- BaCaGa (space group P4/nmm, no. 129): DFT (r2SCAN) lattice constant a 5.200 Å, lattice parameter c 8.100 Å
- Sc₂Hf₂Zr (space group R3̄m, no. 166): vdW-DF2 D(E) averaged from about 0.4 eV below to about 0.4 eV above E_F 1.542 states/eV per atom
- B₂PSb (space group R3m, no. 160): TM (remark: doubtful: it includes the strain energy of another functional's geometry) enthalpy of formation 0.14 eV atom⁻¹
- Hf₄ZrS₂Se₈ (space group P3m1, no. 156), neutral V_Se (site 6 of 8), calculated in a cell of 45 atoms: r2SCAN+D3(BJ)-ATM (remark: doubtful) total magnetization of the cell 0.201 μB, maximum local spin moment 0.025 μB
- BeCdSe₂ (space group Pna2₁, no. 33), Sb_Se (site 1 of 2), 1 of 16 replaced: r2SCAN+D3(BJ)-ATM total magnetization of the cell 1 μB, maximum local spin moment 0.218 μB
- Ca₂HfIr₃ (space group P6₃/mmc, no. 194): DFT (LDA) D(E) averaged from about 0.4 eV below to about 0.4 eV above E_F 0.649 states/eV per atom
- Zr₄NbZn₅ (space group P4/mmm, no. 123), neutral V_Zn (site 3 of 3), vs. pure elements, 40 atoms/cell: DFT (r2SCAN) defect formation energy 1.89 eV
- Hf₃Zr₂S₆Se₄ (space group P3m1, no. 156), La_Zr (next to 6 S), 1 of 6 replaced: r2SCAN+D3(BJ) lattice constant a 3.708 Å, lattice parameter c 30.09 Å, mean distance between the dopant and its 6 nearest neighbours 2.901 Å, lattice volume change on a per-atom basis 1.120 %
- MoV₃S₈ (space group P1, no. 1), As_S (site 5 of 8), 1 of 16 replaced: r2SCAN+D3(BJ) D(E) averaged from about 0.4 eV below to about 0.4 eV above E_F 0.401 states/eV per atom, DOS spin polarization near E_F -1.50 %, total magnetization of the cell 5.152 μB, maximum local spin moment 1.109 μB
- Cs₄ZnAs₂ (space group R3̄m, no. 166), (112̄0)-oriented surface, film thickness 12.3 Å: DFT (r2SCAN) EA 1.47 eV
- AuCu5 (space group Cmmm), neutral Cu vacancy (site 1 of 3), 36-atom cell, Au-rich: PET-MAD-S 1.6 (machine-learned potential) defect formation energy 0.75 eV
- In2SnS (space group I-42d), (110) surface, 6.6 Å film: r2SCAN+D3(BJ)-ATM ionization potential (IP) 4.55 eV
- NiSiSe, thin (100)-oriented layer, thickness: approx. 8 Å: DFT (r2SCAN) (remark: doubtful: the gap is so narrow that the bands may be crossed or inverted) calculated smallest valence-to-conduction band gap at the same k-point 0.208 eV
- Cs₄ZnCdSb₂H₂ (space group Pm, no. 6): hybrid DFT (HSE06) (remark: doubtful: it includes the strain energy of another functional's geometry) formation energy referenced to the P21/m phases of Cs₂CdSbH and Cs₂ZnSbH 3.777 meV per atom
- D88 Ti₅Si₃, Ag_Ti (8-fold site), 1 of 30 replaced: DFT (LDA) (remark: doubtful: it includes the strain energy of another functional's geometry) ΔE_sub 2.37 eV
- Y₄HfN₅ (space group I4/m, no. 87), (110)-oriented surface, film thickness 21.3 Å: DFT (LDA) (remark: doubtful: it includes the strain energy of another functional's geometry) specific surface energy 2.08 J/m²
- CrP2 (space group C2/m), (100) surface, 17.6 Å film: DFT (LDA) calculated VBM–CBM gap 0.00 eV
- NiAg5Au2In16 (space group I222): DFT (r2SCAN) atomic volume 21.9 Å³/atom
- Zr₄CN₃ (space group P1̄, no. 2), Cl_C, 1 of 4 replaced: hybrid DFT (HSE06) (remark: doubtful: it includes the strain energy of another functional's geometry) ΔE_sub 2.33 eV
- Sr₃AuSn₃ (space group P1̄, no. 2), neutral V_Sn (next to 1 Au and 1 Sn), vs. pure elements, 28 atoms/cell: MACE-MPA-0 (machine-learned potential) defect formation energy 1.65 eV
- LaNi4Au (space group P-6m2), neutral Ni vacancy (6-fold site), 36-atom cell: DFT-PBEsol average outward movement of the atoms coordinating the defect site -0.001 Å, maximum change in position of a host atom 0.134 Å
- Hf2S (space group P63/mmc), (10-11) surface, 5.6 Å film: PET-OMat-S (machine-learned potential) specific surface energy 1.62 J/m²
- ordered Hf₀.₅Ti₀.₅Si₂ (space group Pmma, no. 51): PET-OMat-S (machine-learned potential) atomic volume 15.4 Å³/atom
- Ni₈Sb (space group I4/mmm, no. 139), (001)-oriented surface, film thickness 7.2 Å: DFT-PBEsol (remark: doubtful) magnetization M 0.35 μ_B/atom
- Fr2NaTlCl6 (space group Fm-3m), neutral Tl-on-Na antisite, 40-atom cell, from the pure elements: hybrid DFT (HSE06) (remark: doubtful: it includes the strain energy of another functional's geometry) defect formation energy 2.00 eV
- Ni₃In₄ (space group C2/m, no. 12): DFT (r2SCAN) atomic volume 17.9 Å³/atom
- CdS (space group R3m, no. 160), (112̄0)-oriented surface, film thickness 6.2 Å: DFT (LDA) EA 4.34 eV; vs measured: CdS (P63mc): electron affinity 4.5 eV (n-type)
- Cu₂GeSSe₂ (space group Imm2, no. 44), (010)-oriented surface, film thickness 11.5 Å: mBEEF (remark: doubtful: it includes the strain energy of another functional's geometry) specific surface energy 0.18 J/m²
- pyrite-type FeTe₂: hybrid DFT (HSE06) calculated VBM–CBM gap 0.92 eV; vs measured: FeTe2 (marcasite, Pnnm): band gap 0.92 eV (polycrystal, thermal gap, from data above 600 K)
- Ru₅Ir₂Ni₃ (space group P3m1, no. 156): vdW-DF2 D(E) averaged from about 0.4 eV below to about 0.4 eV above E_F 1.171 states/eV per atom, DOS spin polarization near E_F -17.47 %, maximum local spin moment 0.546 μB
- Al7P6As (space group R3m), neutral P vacancy (site 5 of 6), 56-atom cell, from the pure elements: DFT (LDA) (remark: doubtful: it includes the strain energy of another functional's geometry) defect formation energy 4.24 eV
- V₄W₃Mn (space group P4/mmm, no. 123), (110)-oriented surface, film thickness 8.5 Å: DFT (r2SCAN) calculated VBM–CBM gap 0.00 eV